r2SCAN meta-GGA gives Sr2Ca2Sb2S (I4/mmm) an electron effective mass of 0.28 m_e.
PET-OMat-S (machine-learned potential) gives AuAs (P2_1/m, monoclinic) an atomic volume of 19.5 Å³ per atom.
HSE06 hybrid DFT gives CuGePS (R3m, rhombohedral) a lowest zone-centre optic mode frequency (negative when imaginary) of 76.80 cm^-1.
AM05 gives BiTeF (P6_3mc, hexagonal) (-2% biaxial strain parallel to (0001)) (remark: without LO-TO splitting) a highest phonon wavenumber at q = 0 (without LO–TO splitting) of 223 cm^-1.
r²SCAN+SOC gives Zr2AuC (P6_3/mmc, hexagonal) a density of states N(E) averaged over approximately E_F ± 0.2 eV of 0.772 states/eV per atom.
r2SCAN meta-GGA gives BaYSe2F (P4/mmm, tetragonal) (-3% biaxial strain in (001), no Poisson relaxation) (remark: without LO-TO splitting) a highest phonon wavenumber at q = 0 (without LO–TO splitting) of 434 cm^-1.
SevenNet-0 (machine-learned potential) predicts that ZrV2B2 (I4/mmm, tetragonal) has a shear modulus (VRH average) of 56.42 GPa, an aggregate Young's modulus Y (VRH) of 156.7 GPa, an elastic constant C11 of 257.9 GPa, an elastic constant C12 of 228.1 GPa, an elastic constant C13 of 178.4 GPa and an elastic constant C33 of 463.6 GPa.
rev-vdW-DF2 gives Ta2O5 (Pmmn, orthorhombic) a calculated band gap of 2.27 eV. Measurements on Ta2O5 (phase not stated) find a band gap of 4.0 eV (n-type).
DFT (PBEsol) gives MgBePb2As4 (I-4, tetragonal) (remark: without LO-TO splitting) a highest phonon wavenumber at q = 0 (without LO–TO splitting) of 504 cm^-1.
HSEsol predicts that Nb4N5 (I4/m) (-1.6% biaxial strain in the (001) plane) has a calculated band gap of 0.00 eV.
SOGGA predicts that ordered InP0.2As0.4Sb0.4 (Imm2, orthorhombic) has an atomic volume of 29.7 Å³ per atom.
HSE06 hybrid DFT predicts that Ir2Cd3 (P-3m1, trigonal) has a calculated band gap of 0.00 eV.